DFT results

Calculations on GaSi$_{2}$VO$_{8}$ (#119) with SevenNet-l3i5 (machine-learned potential) yield a shear modulus (VRH average) of 72.67 GPa, a polycrystalline Young's modulus (Hill) of 196.2 GPa, a second-order elastic constant C$_{11}$ of 370.4 GPa, a second-order elastic constant C$_{12}$ of 139.8 GPa, a second-order elastic constant C$_{13}$ of 148.2 GPa and a second-order elastic constant C$_{33}$ of 351.5 GPa.